Calculated properties

formula	symmetry	system	theory	remark	result
Rb₂TeO₂F₄(110) surface	C2/m	5.2 Å thick layer	HISS	-	IP 7.41 eV
Ti₂Mo₂S₅Se₃	P3m1	-	GFN1-xTB (tight binding)	doubtful: it relaxed to a cell whose proportions differ from the given one's by over 8%	mean density of states in a window of roughly ±0.4 eV centred on EF 0.496 states/eV per atom
Li2AgBiCl6	R3	neutral Li interstitial, 30-atom cell	GW (G0W0 from r²SCAN)	-	computed largest spacing between adjacent energy levels near the Fermi level 2.537 eV; computed energy separation between the highest filled and lowest empty states 2.537 eV
rutile IrO₂	-	-	LDA	-	mean density of states in a window of roughly ±0.4 eV centred on EF 0.480 states/eV per atom